DFT results

NaCuSe (Cmcm) (at 8 GPa) was studied in DFT-HSE06, where its theoretical band-gap energy equals 2.27 eV.
BaAl2GaSi (I4mm, No. 107) was studied in DFT-HSE06, where its volume equals 21.8 Å^3/atom.
Within DFT-PBEsol, RbBiSe2 (R-3m, No. 166) is found to have a volume of 31.4 Å^3/atom.
TiAlC (P4/nmm, No. 129) was studied in PET-MAD-S 1.6 (machine-learned potential), where its softest optical mode frequency at q = 0 (negative if unstable) equals 196.2 1/cm.
Within DFT-PBEsol, Hf4PbSiAs6 (I-42m) is found to have an elastic tensor component C33 of 227.9 GPa, an elastic tensor component C44 of 28.99 GPa, a ν (Hill average) of 0.311, a polycrystalline P-wave velocity of 4.263 km/s, a transverse wave speed c_T in a polycrystalline solid of 2.231 km/s and a Debye temperature (elastic) of 278.4 K.
Within DFT-r2SCAN, Cu3VS3Se (R3m) (-0.75% uniaxial strain along [11-20]) (remark: without LO-TO splitting) is found to have a highest phonon wavenumber at q = 0 (without LO–TO splitting) of 446 1/cm.
Within DFT-PBEsol, ZnAl2SnN4 (Pm, No. 6) is found to have a hole conductivity effective mass (directional harmonic mean) of 0.494 m₀, a polycrystalline shear modulus in the Voigt-Reuss-Hill approximation of 86.15 GPa, a Young's modulus (Voigt–Reuss–Hill average) of 221.4 GPa, a ν (Hill average) of 0.285 and a polycrystalline P-wave velocity of 7.472 km/s.
Al4P2AsSb (I-4) was studied in DFT-PBEsol (remark: doubtful), where its conduction-band effective mass equals 0.25 m₀.